Calculated properties

When ordered In$_{0.25}$Al$_{0.75}$Sb$_{0.5}$As$_{0.5}$ [P1, No. 1] is calculated with LDA (remark: doubtful: it includes the strain energy of another functional's geometry), the energy of mixing ΔE$_{mix}$ (reference states: InAl$_{3}$Sb$_{4}$ and InAl$_{3}$As$_{4}$, both in space group Cm) is 30.29 meV atom⁻¹.
We ran PET-OMat-S (machine-learned potential) on ordered In$_{0.25}$Al$_{0.75}$Sb$_{0.25}$As$_{0.75}$ [P1, No. 1] and found that its energy of mixing ΔE$_{mix}$ (reference states: InAl$_{3}$Sb$_{4}$ and InAl$_{3}$As$_{4}$, both in space group Cm) is 17.18 meV atom⁻¹.